W_Ga point defect close to the interface of amorphous SiO<sub>2</sub> on amorphous InGaZnO<sub>4</sub>, d<sub>int</sub> = 6.1 Å (in a-InGaZnO<sub>4</sub>, from interface #1); TASK (remark: one site in one model; the glass itself may hold the carrier; includes a wider rearrangement of the stack; an unsure charge correction; the same calculation in HSE06 missed its lab check); transition level above valence band of amorphous InGaZnO4 (+3/+2) 2.10 eV
vacant O site near the boundary between non-crystalline Al<sub>2</sub>O<sub>3</sub> and non-crystalline InGaZnO<sub>4</sub>, d<sub>int</sub> = 0.7 Å (in a-InGaZnO<sub>4</sub>, from interface #2); HSE06 (remark: one site in one model; a metastable level; the glass itself may hold the carrier; this method missed its lab check); transition level above valence band of amorphous InGaZnO4 (+1/0) 1.84 eV